Simulation summary

## scheelite-type LuVO4 (I41/a)
r²SCAN results
ν of the strongest IR band: 744 1/cm
intensity of the strongest IR band: 3421 km/mol
total infrared absorption intensity: 6205 km/mol
maximum polar LO phonon wavenumber: 915 1/cm